Computed values

Zr4Sc5N10 (space group C2/m), (010) surface, outermost layer Zr4Sc5N10, subsurface Zr4Sc5N10
functional: r2SCAN
work function: 2.84 eV

titanium monoselenide (space group Pnma), (001) surface, outermost layer Se, subsurface Ti
functional: r2SCAN
work function: 4.06 eV

NiWP2 (space group P6_3/mmc), (10-10) surface, outermost layer P, subsurface WNi
functional: r2SCAN
work function: 5.06 eV

Sc3ZrCu4 (space group P4/mmm), (001) surface, ending in Cu over Sc, Cu, Sc, Cu and Zr
functional: r2SCAN
work function: 4.25 eV

Cu2ZrP2 (space group P-3m1), (10-12) surface, outermost layer P, subsurface Cu
functional: r2SCAN
work function: 4.39 eV

HoFe4Al8 (space group I4/mmm), (110) surface, ending in half a plane of Fe over 2 Al
functional: r2SCAN
work function: 4.23 eV

Fe2Ba2N3 (space group Cmce), (010) surface, outermost layer N, subsurface Ba
functional: r2SCAN
work function: 3.28 eV

Zr2NbPd (space group P4/mmm), (001) surface, ending in Pd over Zr
functional: r2SCAN
work function: 4.34 eV

AgPd4Ba2Sb3 (space group P-4m2), (100) surface, outermost layer BaPd2AgSb, subsurface BaPd2Sb2
functional: r2SCAN
work function: 3.48 eV

Ga5W2 (space group P4/mbm), (201) surface, outermost layer Ga, subsurface WGa
functional: r2SCAN
work function: 4.41 eV

InIr2RhMg2Y3 (space group Amm2), (011) surface, outermost layer In, subsurface YMgRh
functional: r2SCAN
work function: 3.83 eV

gamma-SnCu3, (111) surface, outermost layer half a plane of Cu, subsurface Cu and Sn
functional: r2SCAN
work function: 4.21 eV

CoYGe2 (space group Cmcm), (010) surface, outermost layer Ge, subsurface Y
functional: r2SCAN
work function: 4.72 eV

Al4Ag8La (space group I4/mmm), (101) surface, outermost layer half a plane of Ag, subsurface Ag and Ag2Al2
functional: r2SCAN
work function: 4.35 eV

Ti8S3 (space group C2/m), (20-1) surface, outermost layer S, subsurface TiS
functional: r2SCAN
work function: 4.07 eV

Ga2Pd2MgSc (space group P-3m1), (10-10) surface, outermost layer half a plane of PdGa, subsurface PdGa
functional: r2SCAN
work function: 4.47 eV

Cr2Al (space group I4/mmm), (001) surface, ending in Al over Cr
functional: r2SCAN
work function: 3.06 eV

NiSbF (space group Pmmn), (100) surface, outermost layer half a plane of NiSbF, subsurface NiSbF
functional: r2SCAN
work function: 4.97 eV

γ′-tetracobalt nitride, (110) surface, outermost layer half a plane of Co2N, subsurface 2 Co
functional: r2SCAN
work function: 4.44 eV

SnGaPt2 (space group P2_1/m), (100) surface, outermost layer Ga, subsurface Sn
functional: r2SCAN
work function: 4.66 eV

Ru2Ge3 (space group P-4c2), (100) surface, ending in half a plane of Ge over Ge and 2 Ru
functional: r2SCAN
work function: 4.79 eV

AgMo6S8 (space group R-3), (11-20) surface, ending in S over MoS
functional: r2SCAN
work function: 5.40 eV

Zr5Sb3 (space group Pnma), (001) surface, outermost layer 2 Sb, subsurface Zr
functional: r2SCAN
work function: 4.06 eV

PtSrBa2 (space group Pnna), (010) surface, outermost layer Sr, subsurface Ba
functional: r2SCAN
work function: 2.44 eV

ScMn4Al8 (space group I4/mmm), (101) surface, ending in Al over Al and Mn2Al2
functional: r2SCAN
work function: 4.39 eV

Ga8FeY2 (space group P4/mmm), (001) surface, outermost layer 2 Ga, subsurface Fe
functional: r2SCAN
work function: 4.14 eV

AgBa3 (space group Cmcm), (010) surface, outermost layer Ba, subsurface 2 Ba
functional: r2SCAN
work function: 2.64 eV

Bi4Sb3Te (space group Pm), (001) surface, ending in Bi over 2 Sb
functional: r2SCAN+rVV10
work function: 4.09 eV

YNiGa4 (space group Cmcm), (010) surface, ending in 2 Ga over Ga
functional: r2SCAN
work function: 4.14 eV

Heusler InZrNi2, (100) surface, outermost layer 2 Ni, subsurface ZrIn
functional: r2SCAN
work function: 4.42 eV

ZnIr2CaSi (space group P4/nmm), (001) surface, outermost layer 2 Zn, subsurface Ir
functional: r2SCAN
work function: 3.80 eV

BaNi9P5 (space group P63/mmc), (10-11) surface, ending in Ni over 2 Ni
functional: r2SCAN
work function: 4.30 eV